First-principles data

Q: What does HSE06+D3(BJ) give for the S_O substitutional defect near the interface of amorphous HfO2 on 1L MoS2 (1.4 Å into the amorphous HfO2 from interface 2, at a site bonded to 4 Hf) (remark: one site in one model; a metastable level; includes a wider rearrangement of the stack; this method missed its lab check; includes rebonding)?
A: The vertical level for charge +1 → 0 above the VBM of monolayer MoS2 is 2.20 eV, the relaxation energy after the vertical transition from charge +1 to 0 is 1.20 eV, the vertical level for charge 0 → +1 above the VBM of monolayer MoS2 is 0.07 eV, the relaxation energy after the vertical transition from charge 0 to +1 is 0.93 eV and the mass-weighted distortion ΔQ (+1/0) is 7.3 amu^½ Å.